Calculated properties

formula; system; method; remark; ¹⁷O NMR quadrupolar coupling parameter C_Q [MHz]; ηQ
amorphous InGaZnO4 of low density (5.53 g/cm³); "O atom (bonded to 2 In, 1 Ga and 1 Zn; 3.28 Å from the defect) at interstitial H (charge -1; as a hydroxyl; nearest metals Zn at 2.4 Å, Zn at 2.6 Å, In at 2.8 Å, Zn at 3.2 Å and In at 3.3 Å)"; r2SCAN meta-GGA; "such values missed their lab check; a learned potential made the glass; metals trap two of the electrons, and in HSE06 such forms are almost never as stable as charge +1"; 3.73; 0.18